Simulation summary

Task: estimate the ωB97M-V//ωB97X-D3(BJ) result for the gas-phase dissociative electron attachment e⁻ + ZnMe(OtBu) → Zn(OtBu) + CH3⁻ (remark: not checked against measurements).
Answer: thermochemical onset at 0 K 3.21 eV

Task: estimate the optB88-vdW//rev-vdW-DF2 result for CH3CH2OH(ads) → CH3CHOH(ads) + H(ads) on the Ni(111) surface (remark: the same calculation in rev-vdW-DF2 missed its lab check).
Answer: forward activation barrier from the adsorbed reactant 0.87 eV and TS energy vs. gas-phase reactant 0.14 eV